First-principles data

| Compound | Symmetry | Case | Method | Remark | Result |
|---|---|---|---|---|---|
| TiLiSi2O6 | C2/c | (001) surface, thickness t = 7.4 Å | MACE-MPA-0+D3(BJ) (machine-learned potential) | - | γ_surf 1.7 J m-2 |
| Cu2MgSr | P63/mmc | - | DFT-LDA | - | DOS near E_F (about ±0.4 eV) 0.459 states/eV per atom |
| InRh2Ca | R-3m | - | SevenNet-l3i5 (machine-learned potential) | - | mean atomic volume 22 A^3/atom |
| PdTeSe | P21/m | - | DFT (r2SCAN) | - | separation of the closest pair of atoms 2.571 angstrom |
| Pt3TiCa2Si4 | C222 | Co_Pt (4-fold site), on 1 of 9 sublattice sites | BEEF-vdW | - | DOS near E_F (about ±0.4 eV) 0.545 states/eV per atom |
| NiHf4Si | I422 | - | DFT (PBEsol) | - | DOS near E_F (about ±0.4 eV) 1.049 states/eV per atom |
| Al | - | (0001) thin film, ~14 Å thick, outermost Al replaced by In | DFT (r2SCAN) | doubtful | DOS near E_F (about ±0.2 eV) 0.426 states/eV per atom |
| Hg4S2SeTe | I-42m | Vac_Te^×, 32-site supercell | hybrid DFT (HSE06) | - | calculated largest eigenvalue gap in the neighborhood of the Fermi level 0.861 eV; calculated energy gap between occupied and unoccupied states 0.861 eV |